At the MACE-MPA-0 (machine-learned potential) level, La2Pd2Te (space group P4/mbm, #127) (remark: without LO-TO splitting) shows a highest-frequency Γ mode without LO–TO splitting of 149 cm^-1. According to PBEsol, Nb5Pd4Au (space group P4/mmm, #123) (remark: without LO-TO splitting) has a highest-frequency Γ mode without LO–TO splitting of 213 cm^-1. At the PET-OMat-S (machine-learned potential) level, Ru5Co2 (space group R-3m, #166) (remark: without LO-TO splitting) shows a highest-frequency Γ mode without LO–TO splitting of 249 cm^-1. At the MACE-MPA-0 (machine-learned potential) level, scheelite lutetium niobate (space group I41/a, #88) (remark: without LO-TO splitting) shows a highest-frequency Γ mode without LO–TO splitting of 774 cm^-1.